Simulation summary

With r2SCAN + spin-orbit coupling, we obtain for trigonal CaAl2C2 in P-3m1 (remark: The undoped crystal's own electrons and holes change the coefficient by 10 μV/K or more up to 10¹⁸ per cm³ at 900 K, and the second set's often at heavier doping and lower temperature too. Those values hang on the gap, and on giving electrons and holes the same relaxation time. r2SCAN usually makes a gap too narrow. HSE06 gives these bands a gap of 1.59 eV) a relaxation-time-normalized electrical conductivity of the undoped crystal at 600 K of 0.00028 ×10¹⁸ per Ω m s and a relaxation-time-normalized electrical conductivity of the undoped crystal at 900 K of 0.020 ×10¹⁸ per Ω m s.